Computed values

Within r2SCAN meta-GGA, a (11$\bar{2}$2)-oriented Mn$_3$Ru$_2$Si$_3$ surface (space group P6$_3$/mcm) is found to have a γ$_{surf}$ of 1.43 J m-2.

Within r2SCAN meta-GGA, the (112) surface of La2ZnBi4 (space group P-4m2) is found to have a molecular H$_2$ adsorption energy (DFT, r2SCAN) of -0.15 eV.

Within G0W0 from r²SCAN, Nd$_4$O$_4$S$_3$ (space group Amm2) (remark: 4f levels left out) is found to have a calculated G₀W₀ quasiparticle band gap of 3.82 eV.

a (11$\bar{2}$0)-oriented Nb$_2$Fe$_3$Al surface (space group P6$_3$/mmc) was studied in r2SCAN meta-GGA, where its γ$_{surf}$ equals 2.49 J m-2.

Within r2SCAN meta-GGA, NaMnGe (space group P4/nmm) is found to have a ΔH$_f$ of -0.19 eV per atom.

a (101)-oriented L10 FeNi surface was studied in r2SCAN meta-GGA, where its work function equals 4.90 eV.

Within r²SCAN+rVV10, a neutral Mn vacancy in Mg3MnTe4 (space group Pmn21) (Mn-rich) is found to have an energy of formation of 3.41 eV.

Hf$_{15}$WO$_{32}$ (space group P1) was studied in r2SCAN meta-GGA, where its mass density equals 10.53 g/cm^3, its energy above the convex hull of competing phases equals 45 meV atom⁻¹ and its E$_{coh}$ equals 7.70 eV per atom.